DFT results

InP4N7 [Pmn21] was studied in HSE06, where its theoretical minimum direct band gap equals 3.79 eV and its bandgap calculated with spin–orbit coupling (SOC) equals 3.76 eV.

UAsSe₄ [P2/m, no. 10] was studied in HSE06, where its theoretical minimum direct band gap equals 1.71 eV.

AuAsO4 [C2/c] was studied in HSE06, where its theoretical minimum direct band gap equals 3.79 eV, its bandgap calculated with spin–orbit coupling (SOC) equals 3.76 eV and its theoretical smallest direct gap including spin–orbit coupling (SOC) equals 3.83 eV.

KAgThS3 [Cmcm] was studied in HSE06, where its theoretical minimum direct band gap equals 3.40 eV, its bandgap calculated with spin–orbit coupling (SOC) equals 3.33 eV and its theoretical smallest direct gap including spin–orbit coupling (SOC) equals 3.39 eV.

Within HSE06, AgCd2PuO6 [R3] is found to have a theoretical minimum direct band gap of 1.91 eV.

Within HSE06, Cs₃PaTe₈ [I4̄2m, no. 121] is found to have a theoretical minimum direct band gap of 1.62 eV, a bandgap calculated with spin–orbit coupling (SOC) of 1.47 eV and a theoretical smallest direct gap including spin–orbit coupling (SOC) of 1.50 eV.

Experimentally, SnTe (NaCl type, Fm-3m) has a band gap of 0.18 eV (at L) and a band gap of 0.18 eV (300 K). SnTe [Cmcm, no. 63] was studied in HSE06, where its theoretical minimum direct band gap equals 0.86 eV, its bandgap calculated with spin–orbit coupling (SOC) equals 0.11 eV and its theoretical smallest direct gap including spin–orbit coupling (SOC) equals 0.68 eV.

Within HSE06, C₈H₁₂I₂N₄Se₂ [P1̄, no. 2] is found to have a theoretical minimum direct band gap of 3.05 eV, a bandgap calculated with spin–orbit coupling (SOC) of 2.81 eV and a theoretical smallest direct gap including spin–orbit coupling (SOC) of 2.89 eV.